[HSE06] 2H-AlN, N-site O next to N-site O, charge +1, spin 1/2, about Cs symmetry, nucleus: Al with 3 N at 1.85 to 1.88 Å and 1 O at 1.87 Å, 3.21 Å from the atom with the most spin, mean of 2 alike (remark: this charge is never the stable one; the isotropic part lacks core polarization): isotropic ²⁷Al hyperfine coupling a = 26.5 MHz, axial ²⁷Al hyperfine coupling b (A∥ = a + 2b) = 1.77 MHz
[DD-PBE0 on HSE06 geometries] theta-Al₂O₃, O-site F next to O-site N, charge +1, spin 1/2, on the O site with 3 Al at a mean 1.83 Å and the O site with 3 Al at a mean 1.79 Å, about C1 symmetry, nucleus: Al with 4 O at 1.86 to 1.99 Å and 1 N at 1.88 Å, 1.88 Å from the atom with the most spin (remark: the isotropic part lacks core polarization): isotropic ²⁷Al hyperfine coupling a = -34.7 MHz, axial ²⁷Al hyperfine coupling b (A∥ = a + 2b) = -0.66 MHz